DFT results

Q: What does PBE+U+D3(BJ) give for WMoO4 in P-6m2 (remark: without LO-TO splitting)?
A: The highest Γ-point phonon frequency is 729 cm-1.

Task: estimate the vdW-DF-cx result for tetragonal ordered Mg0.5Zn0.5O in P4/mmm, tetragonal (+1.5% biaxial strain in the (001) plane) (remark: without LO-TO splitting).
Answer: highest Γ-point phonon frequency 522 cm-1

Task: estimate the PBE result for orthorhombic ScNbSi2 in Pmn21, orthorhombic.
Answer: lattice parameter along the a axis 3.686 angstrom, unit-cell edge length b 6.951 angstrom, c-axis length 5.174 angstrom, calculated density 4.862 g/cm^3 and ⟨d_NN⟩ 2.540 angstrom

Q: What does PBE+U give for cubic Cr7CdO12 in Im-3, cubic?
A: The formation energy is -2.04 eV/atom.